{"compound": "Hf₂Co₄Ga₃", "space_group": "C2/m", "method": "DFT (r2SCAN)", "electron occupation of the 5d subshell per hafnium atom": 3.2, "normalized first moment of the occupied Hf 5d projected density of states about EF [eV]": -2.85, "electron occupation of the 3d subshell per cobalt atom": 7.9, "normalized first moment of the occupied Co 3d projected density of states about EF [eV]": -2.15, "electron occupation of the 4s subshell per gallium atom": 1.1, "normalized first moment of the occupied Ga 4s projected density of states about EF [eV]": -7.56}
{"compound": "Y₃Au", "space_group": "Pnma", "method": "DFT (r2SCAN)", "electron occupation of the 4d subshell per yttrium atom": 2.0, "normalized first moment of the occupied Y 4d projected density of states about EF [eV]": -1.29, "electron occupation of the 5d subshell per gold atom": 9.5, "normalized first moment of the occupied Au 5d projected density of states about EF [eV]": -5.25}
{"compound": "SiS2-type BeI₂", "method": "r2SCAN+rVV10", "electron occupation of the 5p subshell per iodine atom": 5.1, "band center ε_5p − E_VBM of occupied I states [eV]": -1.66}
{"compound": "C₇H₆ClFO₃S", "space_group": "P2₁/c", "method": "r2SCAN+rVV10", "electron occupation of the 2p subshell per carbon atom": 2.8, "band center ε_2p − E_VBM of occupied C states [eV]": -4.78, "electron occupation of the 1s subshell per hydrogen atom": 0.6, "band center ε_1s − E_VBM of occupied H states [eV]": -5.56, "electron occupation of the 2p subshell per oxygen atom": 4.7, "band center ε_2p − E_VBM of occupied O states [eV]": -3.78}
{"compound": "Hf3O", "space_group": "P6322", "method": "DFT (r2SCAN)", "electron occupation of the 5d subshell per hafnium atom": 2.9, "normalized first moment of the occupied Hf 5d projected density of states about EF [eV]": -1.95, "electron occupation of the 2p subshell per oxygen atom": 4.8, "normalized first moment of the occupied O 2p projected density of states about EF [eV]": -7.58}
{"compound": "La₃Ru₂Zn₉", "space_group": "Immm", "method": "DFT (r2SCAN)", "electron occupation of the 3d subshell per zinc atom": 10, "normalized first moment of the occupied Zn 3d projected density of states about EF [eV]": -7.41}
{"compound": "CsNbBr3Cl3", "space_group": "R3m", "method": "r2SCAN+rVV10", "electron occupation of the 5p subshell per cesium atom": 6.0, "band center ε_5p − E_VBM of occupied Cs states [eV]": -6.51, "electron occupation of the 4d subshell per niobium atom": 3.5, "electron occupation of the 4p subshell per bromine atom": 5.3, "band center ε_4p − E_VBM of occupied Br states [eV]": -1.44, "electron occupation of the 3p subshell per chlorine atom": 5.4}
{"compound": "Li₄Rh₂TlIn", "space_group": "P4̄m2", "method": "DFT (r2SCAN)", "electron occupation of the 4d subshell per rhodium atom": 8.7, "normalized first moment of the occupied Rh 4d projected density of states about EF [eV]": -1.82, "electron occupation of the 6s subshell per thallium atom": 1.4, "normalized first moment of the occupied Tl 6s projected density of states about EF [eV]": -7.24, "electron occupation of the 6p subshell per thallium atom": 2.4, "normalized first moment of the occupied Tl 6p projected density of states about EF [eV]": -2.39}
{"compound": "Sc4Ta2In3N3", "space_group": "C2/c", "method": "DFT (r2SCAN)", "electron occupation of the 3d subshell per scandium atom": 1.8, "normalized first moment of the occupied Sc 3d projected density of states about EF [eV]": -2.65, "electron occupation of the 5d subshell per tantalum atom": 3.6, "normalized first moment of the occupied Ta 5d projected density of states about EF [eV]": -2.97, "electron occupation of the 5s subshell per indium atom": 1.2, "normalized first moment of the occupied In 5s projected density of states about EF [eV]": -5.71}
{"compound": "YCoRu2Ga4", "space_group": "R-3m", "method": "DFT (r2SCAN)", "electron occupation of the 4s subshell per gallium atom": 1.0, "normalized first moment of the occupied Ga 4s projected density of states about EF [eV]": -7.15, "electron occupation of the 4p subshell per gallium atom": 2.1, "normalized first moment of the occupied Ga 4p projected density of states about EF [eV]": -3.61}
{"compound": "BaCuBi", "space_group": "P6₃/mmc", "method": "r2SCAN+rVV10", "electron occupation of the 5p subshell per barium atom": 6.0, "normalized first moment of the occupied Ba 5p projected density of states about EF [eV]": -14.24, "electron occupation of the 3d subshell per copper atom": 9.9, "normalized first moment of the occupied Cu 3d projected density of states about EF [eV]": -3.05, "electron occupation of the 6s subshell per bismuth atom": 1.8, "normalized first moment of the occupied Bi 6s projected density of states about EF [eV]": -11.07}
{"compound": "Pd2PtSn", "space_group": "F-43m", "method": "DFT (r2SCAN)", "electron occupation of the 4d subshell per palladium atom": 9.4, "normalized first moment of the occupied Pd 4d projected density of states about EF [eV]": -2.77, "electron occupation of the 5d subshell per platinum atom": 9.1, "normalized first moment of the occupied Pt 5d projected density of states about EF [eV]": -3.31, "electron occupation of the 5s subshell per tin atom": 1.3, "normalized first moment of the occupied Sn 5s projected density of states about EF [eV]": -8.40}